Calculated properties

[PBEsol] CsLuS2 (No. 194): calculated smallest direct gap = 2.695 eV
[HSE06@PBE] Mo2STe3 (No. 156): calculated smallest direct gap = 1.019 eV